DFT results

- gas-phase reaction NbCl4(NCO) → NbCl4 + NCO: PBE0-D3(BJ) Nb-N bond distance to the departing ligand in the reactant complex 1.974 Å, total bond order to the leaving ligand (Wiberg-Mayer analysis) 0.87, relaxed force constant of the dissociating bond 312 N/m, q_Bader(leaving ligand) in the reactant -0.53 e, electronic dissociation energy with fragments kept at their geometries in the reactant 383 kJ/mol